Simulation summary

Sr3GeO (Pnma) / r2SCAN+rVV10 / gap slope with pressure: -48.3 meV/GPa / calculated gap slope with log volume: 2.46 eV / calculated least direct gap slope with log volume: 2.46 eV / hydrostatic bulk modulus: 50.9 GPa
Ag4PuF10 (silver plutonium fluoride) (I4/m) / r2SCAN / volume: 14.1 Å³ per atom